{"compound": "low quartz (SiO₂)", "system": "Cu replacing Si, charge +1, spin 2, about C2 symmetry, nucleus: O with 1 Si at 1.69 Å and 1 Cu at 1.98 Å, 1.98 Å from the atom with the most spin, mean of 2 alike", "method": "HSE06", "remark": "a lower, rearranged state exists", "site-projected net spin of p character (PAW sphere) [electrons]": 0.731}